NiAl7 in Fm-3m, Co substituting for Ni, 1 in 4 by HSE06 (remark: doubtful) → D(E) averaged from about 0.4 eV below to about 0.4 eV above EF 0.367 states/eV per atom
ThAsS in P4/nmm, neutral As-site vacancy, 24-site supercell by r2SCAN (remark: doubtful) → D(E) averaged from about 0.4 eV below to about 0.4 eV above EF 0.393 states/eV per atom
HfAu6In in C2/m by r2SCAN+SOC → D(E) averaged from about 0.4 eV below to about 0.4 eV above EF 0.245 states/eV per atom
SrAuCuSi2 in I-4m2 by r2SCAN → D(E) averaged from about 0.4 eV below to about 0.4 eV above EF 0.303 states/eV per atom
Zr2VCu3 in R-3m by optB88-vdW → D(E) averaged from about 0.4 eV below to about 0.4 eV above EF 1.123 states/eV per atom, spin polarization near the Fermi level 0.72 %, maximum local spin moment 1.105 Bohr magnetons
hexagonal palladium silicide, Mn incorporated on the Si sublattice (site 1 of 2), 11.1% Mn substitution by MS-PBEl → D(E) averaged from about 0.4 eV below to about 0.4 eV above EF 0.292 states/eV per atom, spin polarization near the Fermi level 5.58 %, total magnetic moment per cell 4.693 Bohr magnetons, maximum local spin moment 4.140 Bohr magnetons
Y2Cu3Si in Fmmm, neutral Y-site vacancy (next to 8 Cu and 4 Si), 36-site supercell by TASK → D(E) averaged from about 0.4 eV below to about 0.4 eV above EF 0.473 states/eV per atom
La2Rh3CuAl4 in P-4m2 by HSE12s → D(E) averaged from about 0.4 eV below to about 0.4 eV above EF 0.602 states/eV per atom
Fe13In2Ga in Amm2 by BEEF-vdW → D(E) averaged from about 0.4 eV below to about 0.4 eV above EF 0.737 states/eV per atom, spin polarization near the Fermi level -38.04 %, maximum local spin moment 2.609 Bohr magnetons
LaMn2Al2C in P4/mmm, neutral Al-on-Mn antisite, 24-atom cell by PBEsol → D(E) averaged from about 0.4 eV below to about 0.4 eV above EF 0.618 states/eV per atom, spin polarization near the Fermi level -11.56 %, total magnetic moment per cell 3.295 Bohr magnetons, maximum local spin moment 0.999 Bohr magnetons
Sc2AlN in P63/mmc, In incorporated on the Al sublattice, 1 in every 8 substituted by r2SCAN → D(E) averaged from about 0.4 eV below to about 0.4 eV above EF 0.504 states/eV per atom
WC-type ruthenium monoboride, Pb incorporated on the Ru sublattice, 1 in every 18 substituted by r2SCAN+SOC → D(E) averaged from about 0.4 eV below to about 0.4 eV above EF 0.312 states/eV per atom
TiRhP in P31m by PBEsol → D(E) averaged from about 0.4 eV below to about 0.4 eV above EF 0.662 states/eV per atom
Ti3Pd5 in Ibam by r2SCAN+D3(BJ)-ATM → D(E) averaged from about 0.4 eV below to about 0.4 eV above EF 0.705 states/eV per atom
A15 Nb3Rh, Au incorporated on the Rh sublattice, 6.25% Au substitution by v2-sregTM → D(E) averaged from about 0.4 eV below to about 0.4 eV above EF 0.915 states/eV per atom
V8Ga4BC3 in R3m by WC → D(E) averaged from about 0.4 eV below to about 0.4 eV above EF 0.523 states/eV per atom
Ni3Sn-type Ti3In, Si incorporated on the In sublattice, 1 in every 6 substituted by PBEsol → D(E) averaged from about 0.4 eV below to about 0.4 eV above EF 1.154 states/eV per atom
MgLa3In12 in P4/mmm, Sr substituting for La (site 1 of 2), 1 in 6 by PBEsol → D(E) averaged from about 0.4 eV below to about 0.4 eV above EF 0.460 states/eV per atom
Ta5Nb3C8 in P4/mmm by r2SCAN → D(E) averaged from about 0.4 eV below to about 0.4 eV above EF 0.321 states/eV per atom
ZrTi2N3 in P-3m1, neutral Ti vacancy (site 3 of 3), 48-atom cell by r2SCAN → D(E) averaged from about 0.4 eV below to about 0.4 eV above EF 0.351 states/eV per atom
Ta2MoN3 in P-6m2, neutral N vacancy (next to 6 Ta), 24-atom cell by r2SCAN → D(E) averaged from about 0.4 eV below to about 0.4 eV above EF 0.368 states/eV per atom
Rh3Al in P4/mbm by HISS → D(E) averaged from about 0.4 eV below to about 0.4 eV above EF 0.471 states/eV per atom
L10 titanium aluminide, Ru incorporated on the Ti sublattice, 6.25% Ru substitution by HSE06 → D(E) averaged from about 0.4 eV below to about 0.4 eV above EF 0.557 states/eV per atom
AlFeNi2C in P4/mmm by rev-vdW-DF2 → D(E) averaged from about 0.4 eV below to about 0.4 eV above EF 0.548 states/eV per atom, spin polarization near the Fermi level 10.07 %, maximum local spin moment 0.690 Bohr magnetons
Nb6WRh in I4/mmm by r2SCAN → D(E) averaged from about 0.4 eV below to about 0.4 eV above EF 0.744 states/eV per atom
ZrAu6Ag in C2/m, neutral Au-site vacancy (next to 1 Ag, 8 Au and 3 Zr), 32-site supercell by PBEsol → D(E) averaged from about 0.4 eV below to about 0.4 eV above EF 0.414 states/eV per atom
Pd3C in R-3c by r2SCAN+rVV10 → D(E) averaged from about 0.4 eV below to about 0.4 eV above EF 0.386 states/eV per atom
MoAl4 in Cm, Pt substituting for Al (site 4 of 7), 1 in 24 by optB88-vdW → D(E) averaged from about 0.4 eV below to about 0.4 eV above EF 0.411 states/eV per atom
V5P3 in P63/mcm, neutral vanadium-site vacancy (15-fold site), 32-site supercell by r2SCAN+D3(BJ) → D(E) averaged from about 0.4 eV below to about 0.4 eV above EF 0.788 states/eV per atom
TaSn4Se10 in P-3m1 by optB88-vdW (remark: doubtful: the cell's symmetry or starting geometry may have kept it from a lower structure) → D(E) averaged from about 0.4 eV below to about 0.4 eV above EF 0.202 states/eV per atom
La5Zn2Te in I4/mcm, neutral Zn-on-Te antisite, 32-site supercell by HISS → D(E) averaged from about 0.4 eV below to about 0.4 eV above EF 0.756 states/eV per atom
RhPtGa4 in P4/mmm, Pb incorporated on the Ga sublattice, 1 in every 16 substituted by PBEsol → D(E) averaged from about 0.4 eV below to about 0.4 eV above EF 0.459 states/eV per atom